DFT results

- NbRuS4 in Pnma: r²SCAN+rVV10 formation energy per atom -0.8 eV per atom
- CaCu4O3 in Pc: DFT-r2SCAN atomic volume 11 A^3/atom
- VSI in P21/m: r²SCAN+rVV10 atomic volume 26 A^3/atom
- HfMnNiZn2Ge4 in Amm2: DFT-r2SCAN (remark: the magnetic order is undecided) maximum magnetic moment on an individual atom 3.47 μ_B, μ_0M 0.24 T, Fermi-level spin polarization magnitude 11 %, lowest energy among non-FM spin configurations, referenced to FM 2 meV per magnetic atom
- Mn2Ni5Ga in I4/mmm: DFT-r2SCAN modulus of rigidity (G) 86 GPa, E 221 GPa
- MnAl2Sn in Pmmn: DFT-r2SCAN maximum magnetic moment on an individual atom 3.23 μ_B, μ_0M 0.00 T, Fermi-level spin polarization magnitude 0.00 %, lowest energy among non-FM spin configurations, referenced to FM -102 meV per magnetic atom
- YRhGaSb3 in Cmce: r²SCAN+rVV10 atomic volume 23 A^3/atom
- Ni2AlZr2N5 in Pc: DFT-r2SCAN formation energy per atom -1.0 eV per atom
- Cu3InO3 in P2/c: DFT-r2SCAN atomic volume 13 A^3/atom
- W2B in Fddd: DFT-r2SCAN magnetization M 0.0 μB per atom
- Al3B7O12N2 in P3m1: DFT-r2SCAN formation energy per atom -2.6 eV per atom
- Ti2CrSn4 in P-1, no spin: DFT-r2SCAN volumetric mass density 7.21 g/cm3, cohesion energy 3.78 eV per atom, total density of states (TDOS) at E_F 0.634 per eV per atom
- TaW2Mn4B4 in I4/mmm: DFT-r2SCAN incompressibility 282 GPa
- Fe2(S2)(SO4)2·22H2O in P-1: r²SCAN+rVV10 atomic volume 9 A^3/atom
- K10MgSc8GeS20 in P2/m: DFT-HSE06 magnetization M 0.0 μB per atom
- As7TeO20 in C2: DFT-r2SCAN magnetization M 0.0 μB per atom
- TiTaCr in P3m1: DFT-r2SCAN maximum magnetic moment on an individual atom 2.45 μ_B, μ_0M 0.00 T, Fermi-level spin polarization magnitude 0.00 %, lowest energy among non-FM spin configurations, referenced to FM -111 meV per magnetic atom
- ZrTa2O7 in Cm: r²SCAN+rVV10 atomic volume 14 A^3/atom
- CaMnSiO5 in C2/c: DFT-r2SCAN maximum magnetic moment on an individual atom 2.34 μ_B, μ_0M 0.00 T, lowest energy among non-FM spin configurations, referenced to FM -48.2 meV per magnetic atom
- NaSrP in Pnma, (102) surface: DFT-r2SCAN surface formation energy 0.7 J m⁻²
- KP3I4 in P-1: DFT-r2SCAN formation energy per atom -0.4 eV per atom
- TiVO4 in P21: r²SCAN+U formation energy per atom -2.9 eV per atom
- CaPbO3 in R3c: DD-r²SCANH with spin-orbit coupling DD-r²SCANH direct–fundamental gap difference E_g,dir − E_g 0.00 eV
- FeScSe3 in P-1: r²SCAN+rVV10 maximum magnetic moment on an individual atom 3.36 μ_B, μ_0M 0.00 T, lowest energy among non-FM spin configurations, referenced to FM -391 meV per magnetic atom